Simulation summary

BN [F-43m], vacancy of N next to interstitial H, charge +1, spin 1/2, about C3v symmetry, nucleus: B with 1 H at 1.22 Å and 3 N at 1.54 Å, 1.22 Å from the atom with the most spin | r2SCAN on HSE06 geometries | ¹¹B nuclear quadrupole coupling eQV_zz/h -0.72 MHz | Voronoi spin population of the atom 0.138 electrons